Calculated properties

1. OH-terminated amorphous SiO₂ (4.1 OH nm⁻²), etch step (*O)3Si(OH) + H3PO4(g) → (*O)2Si(OH)(OPO(OH)2) + *OH (H3PO4 breaking the Si-O back bond), initial d(Si-O) = 1.59, 1.62, 1.64, 1.65 Å at the reacting Si, 1.65 Å bond broken, cell area 1.45 nm²: r2SCAN+rVV10 (remark: one patch of a glass that a learned potential made; one site of one small amorphous model; the surface is metastable, as it has a lower form) highest occupied level of the slab (before the step, relative to vacuum) -8.14 eV, lowest unoccupied level of the slab (before the step, relative to vacuum) -1.94 eV, change in the cell's outward dipole (at the transition state, from the surface before the step) 0.28 e Å